Computed values

1. Ti(NH₃)Br₃(a) → TiBr₃(a) + NH₃(a), TiN(100), N/Ti termination: rev-vdW-DF2 length of the breaking Ti-N bond in the transition state 3.66 Å, magnitude of the imaginary frequency at the transition state in the rigid-slab approximation 25 cm⁻¹, net Bader charge of the adsorbate at the transition state -0.42 e, ZPE(TS) − ZPE(reactant state) 0.00 eV